Simulation summary

Q: What does HSE06 on r2SCAN geometries give for carborundum (space group F-43m, no. 216) (fully relaxed (001)[110] shear deformation) (remark: the same calculation in r2SCAN missed its lab check)?
A: The τ_ideal (est. at r2SCAN γ_peak) is 52.0 GPa.

Q: What does r2SCAN on r2SCAN+rVV10 geometries give for an F atom (in BF2; bonded to B) of reacted BF3 (split into BF2 (on Al and N) and F (on Al)) on bare, unpassivated (10-10) AlN (adsorbed at a surface density of 1.08 × 10¹⁴ per cm²) (remark: other products may be lower)?
A: The ground-state QTAIM charge of F is -0.81 e, the final-state partial charge on F from Bader analysis, including the charge of the core hole is 0.00 e and the change in adsorbate Bader electron population from the ground state to the core-hole state (overestimates electron transfer) is 0.25.

Q: What does ωB97M-V/SMD//B3LYP-D4 give for the second transition state in the aqueous cleavage of the Zr-O bond of Zr(OH)3-OZr(OH)3 (a cluster model of ZrO2) by HO2⁻ (keeping its O-O bond) (3 further explicit waters, etchant at 1 mol/L, a path on which the metal first binds the new group; at this point: H transfer)?
A: The Wiberg bond index of the Zr–O bond to the leaving group is 0.42.

Task: estimate the DFT-r2SCAN result for an O atom (bonded to 3 Ga; 2.48 Å from the defect) at interstitial H (charge +1; as a hydroxyl; nearest metals Zn at 2.4 Å, Ga at 2.5 Å, Ga at 2.5 Å, In at 2.7 Å and In at 2.8 Å) in amorphous oxide with a metal composition of In:Ga:Zn = 1:4:1 (remark: such values missed their lab check; a learned potential made the glass).
Answer: ¹⁷O quadrupole coupling constant (C_Q) 4.65 MHz and quadrupole asymmetry parameter η 0.65

Task: estimate the RPBE//rev-vdW-DF2 result for the elementary step CH3CH2CH2* → CH3CHCH2* + H* on the Al/Cu-terminated η2-CuAl(001) surface, with cell axes ordered b < c < a.
Answer: intrinsic activation energy of the surface step, from the adsorbed reactant 1.25 eV

Q: What does ωB97M-V//r2SCAN+rVV10 give for pyridine adsorbed on bare monoclinic ZrO2(001) (non-dissociative adsorption, θ = 0.93 nm⁻²) (remark: the surface is metastable, as it has a lower form; a bond of the surface opens)?
A: The adsorption energy, defined as E(adsorbate/surface) − E(surface) − E(free adsorbate) is -2.12 eV.

Task: estimate the r2SCAN+rVV10 result for HfCp(NMe2)3 adsorbed on bare TiN(111), ending in Ti (coverage 0.68 per nm², intact) (remark: partly dissociated, with a bond stretched by over 18%; may include a change of the slab's magnetic state; the slab's magnetism is unchecked; the slab's magnetism is probably much exaggerated; at best metastable, as a reacted form is lower in r2SCAN+rVV10).
Answer: total Bader charge summed over the adsorbate atoms, net of nuclear charge -2.94 e, ΔΦ -1.41 eV and modulus of the adsorbate's Hirshfeld-projected spin magnetic moment 0.41 μ_B

Task: estimate the rev-vdW-DF2 result for the reaction MoCp(CO)2(NO)* → MoCp(CO)(NO)* + CO* on Mo(321) precovered with 10.8 NH per nm² (simulation cell of 1.67 nm² in the surface plane) (remark: this method missed its lab check on clean surfaces' barriers; the saddle has no imaginary mode on a rigid slab; an earlier saddle may be higher; the top lies below the separated reactants or products).
Answer: E_TS relative to the gas-phase reactant -1.76 eV